Benchmark for NdB6 (Pm-3m)

### Debye temperature
| source | value | notes |
|---|---|---|
| r2SCAN | 750 K | calculated |
| lab | 752 K | - |

### C12
| source | value | notes |
|---|---|---|
| revTPSS | 29.9 GPa | calculated |
| PBEsol | 14.15 GPa | calculated |
| AM05 | 30.4 GPa | calculated |
| MACE-MPA-0 (machine-learned potential) | 97.88 GPa | calculated |
| optB86b-vdW | 32.3 GPa | calculated |
| vdW-DF-cx | 31.6 GPa | calculated |
| PBE | 31.7 GPa | calculated |
| r2SCAN | 30 GPa | calculated |
| HSE06 | 29.6 GPa | calculated |
| revPBE+D3 | 29.8 GPa | calculated |
| PBE0 | 30.7 GPa | calculated |
| revPBE | 29.9 GPa | calculated |
| HSE06+D3 | 29.1 GPa | calculated |
| LDA | 35 GPa | calculated |
| lab | 73 GPa | single crystal, 200 K, ultrasonic |

### Density
| source | value | notes |
|---|---|---|
| PBE | 4.89 g/cm³ | calculated |
| PBEsol | 5 g/cm³ | calculated |
| r2SCAN | 4.93 g/cm³ | calculated |
| lab | 4.948 g/cm³ | - |
| lab | 4.93 g/cm³ | cubic, 298 K |
| lab | 4.94 g/cm³ | nominal MB6, borothermal reduction, pycnometry |
| lab | 4.95 g/cm³ | - |